{"compound": "Ru2Ni", "space_group": "P-3m1", "system": "(11-20) surface, 6.6 Å film", "method": "DFT (PBEsol)", "specific surface energy [J m-2]": 2.93}